Computed values

Pd$_{\mathrm{Ni}}$ (site 2 of 3) in Ni$_5$Fe$_3$ (space group #65) (on 1 of 20 sublattice sites) was studied in SevenNet-0 (machine-learned potential), where its substitution energy equals 0.33 eV.

La substituting for Y (next to 3 Ge and 3 Te) in Y8PtGe3Te4 (space group R-3m) (1 in 16) was studied in PET-OMAD-S (machine-learned potential), where its substitution energy equals 0.45 eV.

Zr substituting for Sc in ScTiNi (space group Pnma) (1 in 8) was studied in vdW-DF-cx (remark: doubtful: it includes the strain energy of another functional's geometry), where its substitution energy equals 0.16 eV.

Li$_{\mathrm{Mg}}$ in RuMg$_2$H$_4$ (space group #63) (on 1 of 16 sublattice sites) was studied in r2SCAN meta-GGA, where its substitution energy equals 0.98 eV.

Within r2SCAN meta-GGA, Ni$_{\mathrm{Co}}$ (12-fold site) in Co$_9$GdSi$_2$ (space group #141) (on 1 of 18 sublattice sites) (remark: doubtful: it includes the strain energy of another functional's geometry) is found to have a substitution energy of -0.35 eV.

Au$_{\mathrm{Pd}}$ (4-fold site) in AgPd$_3$La$_2$P$_4$ (space group #21) (on 1 of 9 sublattice sites) was studied in DFT (PBEsol), where its substitution energy equals 0.80 eV.

Bi$_{\mathrm{Se}}$ (site 2 of 6) in AlIn$_3$Se$_6$ (space group #8) (on 1 of 18 sublattice sites) was studied in DFT-LDA (remark: doubtful: it includes the strain energy of another functional's geometry), where its substitution energy equals 1.25 eV.

Within r2SCAN meta-GGA, Ni$_{\mathrm{Si}}$ (next to 3 Fe) in FeZr$_3$Si$_3$ (space group #12) (on 1 of 18 sublattice sites) (remark: doubtful) is found to have a substitution energy of 0.99 eV.

Zn$_{\mathrm{Ga}}$ (site 3 of 3) in Al$_2$Ga$_5$As$_7$ (space group #44) (on 1 of 10 sublattice sites) was studied in PET-OMat-S (machine-learned potential), where its substitution energy equals 0.49 eV.

Zn$_{\mathrm{Si}}$ in Mn5Si3-type Zr$_5$Si$_3$ (space group #193) (on 1 of 12 sublattice sites) was studied in PET-OMat-S (machine-learned potential), where its substitution energy equals 1.84 eV.

Within r2SCAN+SOC, Pb$_{\mathrm{In}}$ (12-fold site) in In$_6$Pt$_4$Ba (space group #187) (on 1 of 18 sublattice sites) (remark: doubtful: it includes the strain energy of another functional's geometry) is found to have a substitution energy of 0.65 eV.

Na$_{\mathrm{Ca}}$ in CaBaGe (space group #62) (on 1 of 8 sublattice sites) was studied in HSE06 hybrid DFT (remark: doubtful: it includes the strain energy of another functional's geometry), where its substitution energy equals 1.27 eV.

Within r2SCAN meta-GGA, a Pu-on-U substitution (Pu_U) in orthorhombic H2O4U (space group Cmce) (1 out of 8) (remark: doubtful: it includes the strain energy of another functional's geometry) is found to have a substitution energy of 2.02 eV.

Within r2SCAN+rVV10, Au$_{\mathrm{Nb}}$ in A15 niobium-germanium (space group #223) (on 1 of 24 sublattice sites) is found to have a substitution energy of 0.03 eV.

Within HSE06 hybrid DFT, Si substituting for Al (site 3 of 4) in Ti2TaAl9 (space group P-1) (1 in 18) is found to have a substitution energy of -0.03 eV.

Bi$_{\mathrm{Ti}}$ in MAX-phase AlTi$_2$N (on 1 of 16 sublattice sites) was studied in r2SCAN+SOC (remark: doubtful: it includes the strain energy of another functional's geometry), where its substitution energy equals 5.58 eV.

Within optB88-vdW, Mg$_{\mathrm{Au}}$ in B11 AuTi (on 1 of 16 sublattice sites) (remark: doubtful: it includes the strain energy of another functional's geometry) is found to have a substitution energy of 0.81 eV.

Within SevenNet-0 (machine-learned potential), Pb$_{\mathrm{Al}}$ in AlNi$_4$ (space group #12) (on 1 of 6 sublattice sites) is found to have a substitution energy of 2.71 eV.

Te$_{\mathrm{Sb}}$ (site 3 of 4) in Ga$_8$As$_3$Sb$_5$ (space group #38) (on 1 of 10 sublattice sites) was studied in r2SCAN meta-GGA (remark: doubtful), where its substitution energy equals 0.30 eV.

Within rVV10, Cr$_{\mathrm{Mo}}$ in molybdenum(VI) oxide-II (space group #11) (on 1 of 8 sublattice sites) is found to have a substitution energy of 1.76 eV.

Within MACE-MPA-0 (machine-learned potential), Al$_{\mathrm{Zn}}$ in zinc silicon nitride (space group #122) (on 1 of 8 sublattice sites) is found to have a substitution energy of -1.40 eV.

Cd$_{\mathrm{Hg}}$ (site 2 of 2) in Zn$_3$Hg$_2$Se$_4$Te (space group #8) (on 1 of 6 sublattice sites) was studied in r2SCAN meta-GGA, where its substitution energy equals -1.03 eV.

Within DFT (PBEsol), O substituting for N in OsCd2C6N6 (space group P-31m) (1 in 18) is found to have a substitution energy of -0.51 eV.

Sn substituting for Al in Mg2Al2Se5 (space group P-3m1) (1 in 8) was studied in HSE06+D3(BJ) (remark: doubtful: it includes the strain energy of another functional's geometry), where its substitution energy equals 2.43 eV.

Li substituting for Zn in Zr3IrRhAuZn3 (space group P3) (1 in 9) was studied in PET-OMat-S (machine-learned potential), where its substitution energy equals 0.41 eV.

Within DFT-LDA, S$_{\mathrm{Se}}$ in a sheet of HgTeSe$_2$ (on 1 of 24 sublattice sites) (remark: doubtful: it includes the strain energy of another functional's geometry) is found to have a substitution energy of -0.14 eV.

Hf$_{\mathrm{Ca}}$ in Co$_5$Ca (space group #191) (on 1 of 6 sublattice sites) was studied in r2SCAN meta-GGA, where its substitution energy equals -0.87 eV.

Within DFT (PBEsol), Na substituting for Ca in CaB2C2 (space group I4/mcm) (1 in 8) is found to have a substitution energy of 2.87 eV.

F$_{\mathrm{N}}$ (next to 2 Ta, 3 Ti and 1 Zr) in TaTi$_2$ZrN$_4$ (space group #10) (on 1 of 16 sublattice sites) was studied in BEEF-vdW (remark: doubtful: it includes the strain energy of another functional's geometry), where its substitution energy equals -0.54 eV.

Within optB88-vdW, Se substituting for As (site 2 of 4) in In6NPAs4 (space group Pm) (1 in 8) (remark: doubtful: it includes the strain energy of another functional's geometry) is found to have a substitution energy of -0.54 eV.

Within r2SCAN+SOC, Al$_{\mathrm{Ag}}$ in Ag$_3$Pt (space group #221) (on 1 of 24 sublattice sites) (remark: doubtful: it includes the strain energy of another functional's geometry) is found to have a substitution energy of -1.67 eV.

Po substituting for Te (next to 4 Ag and 2 Sb) in Ag3SbTe4 (space group C2/m) (1 in 12) was studied in r2SCAN meta-GGA, where its substitution energy equals 0.18 eV.